monoclinic ZrO2 [P21/c], vanadium (V, which isn't a vacancy) on Zr's site, charge +1 / r²SCAN (remark: such values missed their lab check, which had only other elements) / Zr 3d initial-state CLS (binding-energy scale, perfect-crystal reference) of one atom at a distance of 3.9 Å from the defect centre 0.41 eV
ordered Hf0.5Zr0.5O2 [Pc], N at an interstitial site, polar orthorhombic phase, Hf and Zr in alternate (001) planes, charge +1 / r²SCAN (remark: such values missed their lab check, which had only other elements) / Zr 3d initial-state CLS (binding-energy scale, perfect-crystal reference) of one atom at a distance of 2.1 Å from the defect centre -0.22 eV / Zr 3d binding energy shift from the defect-free crystal in the initial-state approximation, for one atom 3.2 Å from the defect centre (lower value of 2 site types at this distance) 0.16 eV / Zr 3d BE(defective) − BE(pristine), initial state only, single atom, higher-valued of 2 kinds of site at 3.2 Å from the defect centre 0.29 eV